CuCdMgO3 (P3m1, no. 156) was studied in MACE-MPA-0 (machine-learned potential), where its Voigt–Reuss–Hill shear modulus equals 18.69 GPa, its isotropic Young's modulus in the Voigt–Reuss–Hill (VRH) scheme equals 52.78 GPa, its elastic constant C11 equals 138.7 GPa, its elastic constant C12 equals 91.79 GPa, its elastic constant C13 equals 87.13 GPa and its elastic constant C33 equals 104.7 GPa.